DFT results

cubic MoScBaNaO6 (F-43m), (311) surface plane / r²SCAN (remark: perhaps lowered by a distortion) / γ_surf: 1.2 J m⁻²
monoclinic V3CaO8 (C2/m), (11-2) surface plane / r²SCAN / γ_surf: 0.5 J m⁻²
monoclinic Sc3Y2O7 (C2/m), (20-3) surface plane / r²SCAN / γ_surf: 1.4 J m⁻²
tetragonal Sn5Pt2Ir3Ti5Li3 (I-4m2), (118) surface plane / r2SCAN+rVV10 / γ_surf: 2.1 J m⁻²